Simulation summary

[AM05] AlGa₃La₂Rh₄ [P4̄m2], neutral Rh vacancy (VRh) (site 3 of 3), vs. pure elements, 30 atoms/cell (remark: doubtful: it includes the strain energy of another functional's geometry): formation energy E_f = 1.8 eV
[DFT-PBEsol] Ca2Rh3AgO8 [R3m], neutral Ca vacancy (6-fold site), 56-atom cell, from the pure elements (remark: doubtful): formation energy E_f = 6.7 eV
[DFT-HSE06] Ni₃Pt₅Si₈ [Pm], neutral Si vacancy (VSi) (site 6 of 8), vs. pure elements, 32 atoms/cell (remark: doubtful: it includes the strain energy of another functional's geometry): formation energy E_f = 1.1 eV
[DFT-PBEsol] LaNb₂Ni₉ [C2/m], neutral Nb vacancy (VNb), vs. pure elements, 36 atoms/cell: formation energy E_f = 2.3 eV